Computed values

According to transition-state theory on r2SCAN+rVV10, Mo(CO)6 adsorbed on a full inhibitor layer of trimethoxy(propyl)silane (bound by Si(nPr)(OMe)3 → SiC5H13O2* + CH2O* + ½ H2; 2.0 per nm²), less one molecule per cell, on Mo(110) (clean surface) (in-plane cell area 1.54 nm², pressure of the gas 10 Pa) (remark: not checked against measurements; the adsorbed molecule has taken so much charge that it has all but reacted; the inhibitors move aside, over an unknown barrier; with estimated vibrations) has a base-10 logarithm of the equilibrium fractional coverage of the intact adsorbate at 250 °C, without reactions of 0.0.

At the transition-state theory on rev-vdW-DF2//r2SCAN+rVV10 level, tricarbonyl(trimethylenemethane)ruthenium adsorbed on a full inhibitor layer of 2,2,6,6-tetramethyl-3,5-heptanedione (enol) (bound by Hthd + NH2* → C11H19O2* + NH3; 1.7 per nm²), less one molecule per cell, on amorphous Si3N4 surface with 4.3 NH2 nm⁻² and 4.3 NH nm⁻² (in-plane cell area 1.16 nm², pressure of the gas 10 Pa) (remark: not checked against measurements; one patch of a glass that a learned potential made; the reference layer relaxed to a lower form; the slab has a lower form; with estimated vibrations) shows a base-10 logarithm of the equilibrium fractional coverage of the intact adsorbate at 250 °C, without reactions of -8.5.